Compound  Space group  System  Functional  Remark  Result
MgPt<sub>4</sub>PdSb  P4/mmm, no. 123  neutral Vac<sub>Pt</sub> center, 28-atom supercell  AM05  -  D(E) averaged from about 0.4 eV below to about 0.4 eV above E<sub>F</sub> 0.456 states/eV per atom
zeta-Cu<sub>10</sub>Sn<sub>3</sub>  P6<sub>3</sub>/m, no. 176  Mn<sub>Cu</sub> center (site 1 of 4), 1 of 20 replaced  HSE12s  -  D(E) averaged from about 0.4 eV below to about 0.4 eV above E<sub>F</sub> 0.163 states/eV per atom; spin polarization P close to the Fermi level 1.66 %; M<sub>tot</sub> per cell 4.589 μ_B; largest single-site spin moment (m<sub>max</sub>) 4.586 μ_B
SrPtAgGa<sub>2</sub>  Cmme, no. 67  Cd<sub>Ag</sub> center, 1 of 6 replaced  DFT (r2SCAN)  -  D(E) averaged from about 0.4 eV below to about 0.4 eV above E<sub>F</sub> 0.486 states/eV per atom
NbMoSi<sub>2</sub>C<sub>4</sub>  P3m1, no. 156  Ta<sub>Mo</sub> center, 1 of 4 replaced  r²SCAN+SOC  -  D(E) averaged from about 0.4 eV below to about 0.4 eV above E<sub>F</sub> 0.382 states/eV per atom
HfAuAl  P-6m2, no. 187  neutral Vac<sub>Hf</sub> center, 36-atom supercell  DFT (r2SCAN)  doubtful  D(E) averaged from about 0.4 eV below to about 0.4 eV above E<sub>F</sub> 0.504 states/eV per atom
MgAg<sub>4</sub>Al<sub>2</sub>  R-3m, no. 166  Sn<sub>Mg</sub> center, 1 of 4 replaced  HSEsol  -  D(E) averaged from about 0.4 eV below to about 0.4 eV above E<sub>F</sub> 0.271 states/eV per atom
Ti<sub>3</sub>Mo<sub>4</sub>RuN<sub>8</sub>  Cm, no. 8  neutral Vac<sub>Ti</sub> center (site 2 of 3), 32-atom supercell  HSE12  -  D(E) averaged from about 0.4 eV below to about 0.4 eV above E<sub>F</sub> 0.208 states/eV per atom
TiPdGe  P-62m, no. 189  Hf<sub>Ti</sub> center, doped with 11.1% hafnium  hybrid DFT (HSE06)  -  D(E) averaged from about 0.4 eV below to about 0.4 eV above E<sub>F</sub> 0.331 states/eV per atom
BaRh<sub>2</sub>In<sub>9</sub>  P6/mmm, no. 191  Hg<sub>In</sub> center (10-fold site), 1 of 18 replaced  DFT (r2SCAN)  -  D(E) averaged from about 0.4 eV below to about 0.4 eV above E<sub>F</sub> 0.244 states/eV per atom
La2Pt4NiGa3  C222  Si substituting for Ga (5-fold site), 1 in 9  DFT (r2SCAN)  -  D(E) averaged from about 0.4 eV below to about 0.4 eV above E<sub>F</sub> 0.599 states/eV per atom
TaTi<sub>3</sub>C<sub>4</sub>  Cmmm, no. 65  Mn<sub>Ti</sub> center (site 1 of 2), 1 of 12 replaced  DFT (r2SCAN)  -  D(E) averaged from about 0.4 eV below to about 0.4 eV above E<sub>F</sub> 0.237 states/eV per atom; spin polarization P close to the Fermi level -2.33 %; M<sub>tot</sub> per cell 2.441 μ_B; largest single-site spin moment (m<sub>max</sub>) 2.603 μ_B
SrAg6Sn2  P4/mmm  neutral Sn vacancy, 36-atom cell  DFT (r2SCAN)  -  D(E) averaged from about 0.4 eV below to about 0.4 eV above E<sub>F</sub> 0.327 states/eV per atom
Sc4RhPd2In  R-3m  neutral In-on-Pd antisite, 32-atom cell  r²SCAN+rVV10  -  D(E) averaged from about 0.4 eV below to about 0.4 eV above E<sub>F</sub> 0.590 states/eV per atom
ZrTa<sub>5</sub>Mo<sub>6</sub>  C2/m, no. 12  -  vdW-DF3-opt1  -  D(E) averaged from about 0.4 eV below to about 0.4 eV above E<sub>F</sub> 0.916 states/eV per atom
Ca2Y2Au3  R-3m  -  DFT (r2SCAN)  -  D(E) averaged from about 0.4 eV below to about 0.4 eV above E<sub>F</sub> 0.698 states/eV per atom
Ca<sub>2</sub>Pd<sub>4</sub>InSb<sub>3</sub>  P-4m2, no. 115  neutral In<sub>Pd</sub> center (site 3 of 3), 30-atom supercell  hybrid DFT (HSE06)  -  D(E) averaged from about 0.4 eV below to about 0.4 eV above E<sub>F</sub> 0.370 states/eV per atom
FeZn<sub>6</sub>  Fm-3m, no. 225  -  DFT (PBEsol)  -  D(E) averaged from about 0.4 eV below to about 0.4 eV above E<sub>F</sub> 0.338 states/eV per atom; spin polarization P close to the Fermi level 12.31 %; largest single-site spin moment (m<sub>max</sub>) 1.244 μ_B
Pt<sub>9</sub>InSn<sub>2</sub>  P4/mmm, no. 123  Ir<sub>Pt</sub> center (site 3 of 4), 1 of 36 replaced  DFT (PBEsol)  -  D(E) averaged from about 0.4 eV below to about 0.4 eV above E<sub>F</sub> 0.458 states/eV per atom
CaPt4Au8  C2/m  -  MGGAC  -  D(E) averaged from about 0.4 eV below to about 0.4 eV above E<sub>F</sub> 0.397 states/eV per atom
La<sub>8</sub>P<sub>4</sub>S<sub>3</sub>  C2/m, no. 12  neutral Vac<sub>La</sub> center (next to 3 P and 3 S), 30-atom supercell  DFT (r2SCAN)  -  D(E) averaged from about 0.4 eV below to about 0.4 eV above E<sub>F</sub> 0.499 states/eV per atom
ZrNi<sub>3</sub>Ge<sub>2</sub>Si<sub>2</sub>  Pm, no. 6  neutral Si<sub>Ge</sub> center (6-fold site), 32-atom supercell  r²SCAN+SOC  -  D(E) averaged from about 0.4 eV below to about 0.4 eV above E<sub>F</sub> 0.399 states/eV per atom
A15 Mo<sub>3</sub>Ge  -  Al<sub>Ge</sub> center, doped with 12.5% aluminum  r²SCAN+rVV10  -  D(E) averaged from about 0.4 eV below to about 0.4 eV above E<sub>F</sub> 0.480 states/eV per atom
NiAs-type titanium monosulphide  -  Ta<sub>Ti</sub> center, 1 of 18 replaced  DFT (r2SCAN)  -  D(E) averaged from about 0.4 eV below to about 0.4 eV above E<sub>F</sub> 0.593 states/eV per atom
Nb<sub>3</sub>S<sub>4</sub>  P6<sub>3</sub>/m, no. 176  Cu<sub>Nb</sub> center, 1 of 12 replaced  AM05  -  D(E) averaged from about 0.4 eV below to about 0.4 eV above E<sub>F</sub> 0.407 states/eV per atom
YPtAg<sub>2</sub>  I4/mmm, no. 139  neutral Pt<sub>Y</sub> center, 36-atom supercell  hybrid DFT (HSE06)  -  D(E) averaged from about 0.4 eV below to about 0.4 eV above E<sub>F</sub> 0.318 states/eV per atom
Y5RhAu4  P4/mmm  neutral Y vacancy (site 2 of 3), 40-atom cell  r²SCAN+SOC  -  D(E) averaged from about 0.4 eV below to about 0.4 eV above E<sub>F</sub> 0.582 states/eV per atom
Ca<sub>3</sub>Ni<sub>4</sub>Si<sub>4</sub>N<sub>3</sub>  I4/mmm, no. 139  -  hybrid DFT (HSE06)  -  D(E) averaged from about 0.4 eV below to about 0.4 eV above E<sub>F</sub> 0.182 states/eV per atom
ScZrSi  P4/nmm, no. 129  neutral Sc<sub>Zr</sub> center, 24-atom supercell  vdW-DF-cx  -  D(E) averaged from about 0.4 eV below to about 0.4 eV above E<sub>F</sub> 0.806 states/eV per atom
ordered CoGe<sub>0.625</sub>Si<sub>0.375</sub>  R3, no. 146  -  DFT (r2SCAN)  -  D(E) averaged from about 0.4 eV below to about 0.4 eV above E<sub>F</sub> 0.517 states/eV per atom
Fe2Pd3Ni3  Pmmm  Pt substituting for Ni (site 2 of 3), 1 in 12  DFT (r2SCAN)  -  D(E) averaged from about 0.4 eV below to about 0.4 eV above E<sub>F</sub> 0.650 states/eV per atom; spin polarization P close to the Fermi level -61.39 %; M<sub>tot</sub> per cell 39.91 μ_B; largest single-site spin moment (m<sub>max</sub>) 3.445 μ_B
fluorite-type PtIn<sub>2</sub>  -  Cu<sub>In</sub> center, 1 of 16 replaced  DFT (PBEsol)  -  D(E) averaged from about 0.4 eV below to about 0.4 eV above E<sub>F</sub> 0.395 states/eV per atom
Sr<sub>3</sub>Pt<sub>4</sub>Ge<sub>2</sub>  C2/m, no. 12  -  HSE03  -  D(E) averaged from about 0.4 eV below to about 0.4 eV above E<sub>F</sub> 0.367 states/eV per atom